Simulation summary

formula & case & functional & remark & core-level F 1s binding energy (from the vacuum level of the adsorbate-free surface, calibrated to one measured line) [eV] \\
\hline
amorphous HfO$_2$ bearing 6.7 fluorine atoms per square nanometer & F atom (bonded to 2 Hf of the surface) of reacted F2 (split into 2 × F (on Hf)), 0.84 nm⁻² coverage & r2SCAN ΔSCF on r2SCAN+rVV10 geometries & its lab check passed, but had no case like this; one small patch, and a learned potential made the glass; the surface is metastable, as it has a lower form; other products may be lower & 690.11 \\
AlN(0001), with three F for every four top Al atoms & surface F atom (bonded to Al; 0.1 Å below the adsorbate-free surface's top heavy atom; one of 5 alike) beside intact adsorbed pyridine, coverage 1.00 per nm² & PBEsol ΔSCF on r2SCAN+rVV10 geometries & its lab check passed, but had no case like this; the slab has an unscreened polarization field; the slab's own field lowers the top's lines by roughly 0.55 eV against the substrate's; a bond of the surface opens & 690.21 \\